Task: estimate the r2SCAN meta-GGA result for a (0001)-oriented surface of PbInO2 [R-3m].
Answer: E_vac − EF 2.55 eV

Task: estimate the r2SCAN meta-GGA result for the (010) surface of TiNbMo [Fmm2].
Answer: E_vac − EF 4.64 eV

Q: What does r²SCAN+rVV10 give for the (112) surface of NbNiAs [Pnma] (no spin)?
A: The E_vac − EF is 4.57 eV.

Q: What does r²SCAN+rVV10 give for a (1 0 0)-oriented surface of TiTe5 [P2/m]?
A: The E_vac − EF is 5.06 eV.